First-principles data

Formula; Symmetry; System; Theory; Remark; Result
Cl_O in amorphous In-Ga-Zn-O (In:Ga:Zn = 2:1:1); -; O site, original bond lengths 1.87 Å (Ga), 2.00 Å (Zn), 2.06 Å (In), 2.09 Å (Zn); HISS; "a learned potential made the glass; not checked against measurements; one site in one model; may include the glass's own relaxation"; transition level below conduction band (+1/-1) -0.38 eV
an isolated pair of neutral V and Br atoms; -; lowest electronic state found; scalar-relativistic r2SCAN; -; highest occupied orbital energy (2 Å apart) -4.02 eV
adsorbed Co(CH3C(O)CHC(CH2)O) fragment on the mixed Co–Si-terminated (100) facet of CoSi; -; -; rev-vdW-DF2; -; longest C-O bond length within the adsorbate 1.28 Å
gaseous Se(SiMe3); -; name: (trimethylsilyl)selenium; ωB97M-V without VV10//ωB97X-D3(BJ); -; dipole moment 1.99 D
polar o-phase (Pca21) HfO2 (010) film with 4 layers of metal ions and vacuum on both sides; -; unpassivated film, lattice optimized in the film plane, pre-relaxation areas, c is the polar axis; r2SCAN+rVV10; not checked against measurements; "mean bond length of O bound to 2 cations (at the surface) 1.97 Å; mean Bader charge of O bound to 2 cations (at the surface) -1.23 e; mean bond length of O bound to 4 cations (at the surface) 2.21 Å; mean Bader charge of O bound to 4 cations (at the surface) -1.37 e"
acid–base equilibrium [Ga(C3H4N2)(H2O)5]³⁺ ⇌ H⁺ + [Ga(C3H4N2)(OH)(H2O)4]²⁺ in aqueous medium; -; ligand, in any protonation state: pyrazole; r2SCAN-D4/SMD//B3LYP-D4 with no outer waters and a literature proton hydration energy; "the same calculation in ωB97M-V/SMD missed its lab check; the method's mean absolute error on like measurements is 4.0 log units"; pKa at 25 °C -3.2
clean AlN (10-10) facet; -; reaction GaH(g) → GaH* (adsorption of a growth species), 1.23 nm² surface cell; rev-vdW-DF2//r2SCAN+rVV10; not checked against measurements; adsorption energy (negative if bound) -2.18 eV
H abstraction from adsorbed BH2OC(CF3)(CHC(CF3)(O)), giving BHOC(CF3)(CHC(CF3)(O))* + H*, on Cu(111); -; -; RPBE//rev-vdW-DF2; not checked against measurements; reaction energy (each species adsorbed separately) 0.10 eV
amorphous In-Zn-O with In:Zn = 1:3; -; "Zn atom (neighbours O at 1.90, 1.95, 2.03 and 2.13 Å; nearest metal Zn at 2.71 Å; 2.55 Å from the defect) at interstitial H (charge +1; as a hydroxyl; nearest metals Zn at 2.5 Å, Zn at 2.5 Å, Zn at 2.6 Å, Zn at 2.6 Å and Zn at 2.6 Å)"; r2SCAN ΔSCF; "not checked against measurements; a learned potential made the glass; includes a lasting rearrangement of the glass; without the cell's charged background, about 0.2 eV higher per unit of positive charge"; core-level Zn 2p binding-energy shift (relative to its element's mean in the defect-free film) 0.46 eV
LuSn2; Cmcm; r2SCAN structure, axes c < a < b; HSE06 + Boltzmann transport with a constant mean free path; "the same calculation in r2SCAN missed its lab check; the mean Hall coefficient's sign depends on the scattering that is assumed"; "ordinary weak-field Hall coefficient at 295 K (negative if electron-like) (field along a) 0.519 ×10⁻¹⁰ m³/C; ordinary weak-field Hall coefficient at 295 K (negative if electron-like) (field along b) -0.369 ×10⁻¹⁰ m³/C; ordinary weak-field Hall coefficient at 295 K (negative if electron-like) (field along c) -0.137 ×10⁻¹⁰ m³/C; ordinary weak-field Hall coefficient at 295 K (negative if electron-like) (averaged over directions) 0.004 ×10⁻¹⁰ m³/C"
the gas-phase oxidative addition IrCp(CO) + SiH2Cl2 → IrH(SiHCl2)Cp(CO); -; -; ωB97X-D3(BJ); -; "activation entropy at 298 K and 1 bar (from separated reactants, triplet path) -170.5 J/(mol K); zero-point contribution to the activation enthalpy (from separated reactants, triplet path) -1.1 kJ/mol"
a-Ta2O5 slab with 4.7 surface OH per nm²; -; acetic acid adsorbed, 1.27 nm² supercell; transition-state theory on optB88-vdW//r2SCAN+rVV10; "not checked against measurements; one patch of a glass that a learned potential made; the slab has a lower form"; "Arrhenius activation energy of molecular desorption (250 °C) 1.53 eV; log10 of the rate constant of molecular desorption in s⁻¹ (150 °C) -0.2; log10 of the rate constant of molecular desorption in s⁻¹ (250 °C) 3.3; log10 of the rate constant of molecular desorption in s⁻¹ (350 °C) 5.7; log10 of the rate constant of molecular desorption in s⁻¹ (450 °C) 7.4"
β-Si3N4(10-10) with 4.5 NH2 and 4.5 NH per nm²; -; etch step (*N)3Si(OH) + H2O(g) → (*N)2Si(OH)2 + *NH (H2O breaking the Si-N back bond), 1.32 nm² cell; r2SCAN+rVV10; not checked against measurements; "adsorption energy before reaction (negative if bound) -0.62 eV; reaction energy (from the separated reactants to the product, at the best site found) -0.33 eV"
Si(001)-(2×1) surface terminated with hydrogen except at the reaction site; -; "band of the antisymmetric stretch of H bonded to B and Si (mixed with the symmetric stretch of H bonded to B and Si; one mode per cell) at the reacting site after the step B2H6(g) → BH3* + BH3(g) (at the two atoms of one dimer (bare Si and bare Ge)), cell area 2.4 nm²"; GGA-PBEsol; "not checked against measurements; the product may have lower forms; rough, from few k-points"; infrared intensity (per cell, summed over both in-plane directions) 33 km/mol
InGaZnO4 in a low-density amorphous state at 4.75 g/cm³; -; "O atom (bonded to 2 In and 1 Ga; to 3 In and 1 Ga without the defect; 3.19 Å from the defect) at interstitial H (charge -1; as a hydroxyl; nearest metals Zn at 2.5 Å, In at 2.7 Å, In at 2.7 Å, Ga at 2.9 Å and Ga at 3.6 Å)"; LAK on r2SCAN geometries; "such values missed their lab check; a learned potential made the glass; it may ionize in a larger cell; metals trap two of the electrons, and in HSE06 such forms are almost never as stable as charge +1; the sign means little, as η is near 1"; quadrupole coupling C_Q of ¹⁷O -4.32 MHz
I-loss channel forming TaO⁻ in DEA to gaseous TaOI; -; -; CCSD(T)//ωB97X-D3(BJ); "not checked against measurements; a ground state's spin is unsure"; thermochemical threshold energy at 0 K 1.86 eV